First-principles data

[DFT (r2SCAN)] lithium pyrophosphate (P-1), at a temperature of 300 K: frequency below which heat is carried (50%) = 60 cm-1, frequency below which heat is carried (90%) = 146 cm-1
[r2SCAN+rVV10] α-beryllium iodide, at a temperature of 300 K: frequency below which heat is carried (50%) = 53 cm-1, frequency below which heat is carried (90%) = 394 cm-1
[r2SCAN+rVV10] SrBaS2 (P4/nmm), at a temperature of 300 K: frequency below which heat is carried (50%) = 46 cm-1, frequency below which heat is carried (90%) = 108 cm-1
[DFT (r2SCAN)] BeZnSn2As4 (I-42m), at 300 K: frequency below which heat is carried (50%) = 46 cm-1, frequency below which heat is carried (90%) = 93 cm-1